First-principles data

When NiPt3Al8 (Pm-3m, cubic) is calculated with PBEsol+DMFT, the largest persistent d-electron local moment in the paramagnet is 0.000 μ_B, the largest equal-time local magnetic moment of any d shell is 0.931 μ_B and the m*/m_band is 1.014.

When Ba2CrSbO6 (Fm-3m, cubic) (biaxial ε∥ = +1.5%, (111) plane) is calculated with PET-OMat-S (machine-learned potential) (remark: without LO-TO splitting), the highest Γ-point phonon frequency is 689 cm⁻¹.

When ScPt2Al (P6_3/mmc, hexagonal) is calculated with PET-OMat-S (machine-learned potential), the modulus of rigidity (Hill average) is 50.31 GPa, the isotropic Young's modulus in the Voigt–Reuss–Hill (VRH) scheme is 135.2 GPa, the elastic tensor component C11 is 218.6 GPa, the elastic tensor component C12 is 119.5 GPa, the elastic tensor component C13 is 98.93 GPa and the elastic tensor component C33 is 223.7 GPa.

When BaSrCa4La2Ni2 (I4/mmm, tetragonal) is calculated with optB86b-vdW, the volume per atom is 35 Å^3/atom.

When Sr2Al2Si2P5N (P1, triclinic) is calculated with TPSS (remark: doubtful: it includes the strain energy of another functional's geometry), the formation enthalpy is -0.7 eV per atom.

We ran SCAN on YCuAs (P-6m2, hexagonal) and found that its DOS near EF (about ±0.2 eV) is 0.427 states/eV per atom and its avg. Fermi velocity vF is 4.942 10⁵ m/s.

When Mn4Pd4BiSb3 (P-43m) is calculated with DFT (PBEsol), the volume per atom is 19 Å^3/atom.

When TaZnGaMg (I-4m2, tetragonal) (same cell size and shape as TaZnGaAl) is calculated with HSE06 hybrid DFT, the theoretical band gap Eg is 0.0 eV.

When InGaAl2O6 (R-3) is calculated with DFT (PBEsol), the orientationally averaged refractive index in the long-wavelength limit is 1.941 and the birefringence Δn (ne − no) is -0.048.

We ran r2SCAN meta-GGA on CaLaPb6 (Fm-3m) (remark: doubtful) and found that its energy of mixing ΔE_mix (reference states: LaPb3 and CaPb3, both in space group Pm-3m) is 3.250 meV/atom.

We ran DFT-LDA on Ga3AlN3P (P3m1, trigonal) and found that its formation enthalpy is -0.6 eV per atom.

We ran r2SCAN meta-GGA on InGa2AlAs4 (Amm2, orthorhombic) and found that its density is 4.991 g/cc, its ⟨dNN⟩ is 2.476 Å, its a-axis lattice constant is 4.086 Å, its b is 8.170 Å, its c-axis lattice parameter is 11.58 Å and its mean As-site bond distance (CN = 4) is 2.505 Å.